Computed values

Formula  Symmetry  Method  Result
hexagonal CaCuAs  P6<sub>3</sub>/mmc  r²SCAN  frequency shift per unit pressure of the highest Gamma-point phonon 4.88 cm⁻¹ per GPa; Grüneisen parameter γ of the highest Γ-point mode 1.30; pressure slope dν/dP of the highest-wavenumber Raman band 5.61 cm⁻¹ per GPa; lowest mode Grüneisen parameter among Γ-point phonons above 50 cm⁻¹ -0.96; bulk modulus B under hydrostatic conditions 67 GPa; maximum zone-center phonon frequency without the nonanalytic correction 250 cm⁻¹
zinc metagermanate ilmenite  -  r²SCAN  frequency shift per unit pressure of the highest Gamma-point phonon 4.29 cm⁻¹ per GPa; Grüneisen parameter γ of the highest Γ-point mode 1.16; frequency–pressure slope of the highest-lying Raman line 4.29 cm⁻¹ per GPa; lowest mode Grüneisen parameter among Γ-point phonons above 50 cm⁻¹ 0.59; bulk modulus B under hydrostatic conditions 191 GPa; maximum zone-center phonon frequency without the nonanalytic correction 708 cm⁻¹